First-principles data

Calculations on neutral V$_{S}$ (site 3 of 3) in trigonal ordered MoS$_{1.5}$Se$_{0.5}$ in P3m1, #156 (24 atoms per supercell, pure elements as reference) with vdW-DF-C09 (remark: doubtful: it includes the strain energy of another functional's geometry) yield a formation energy of 3.74 eV.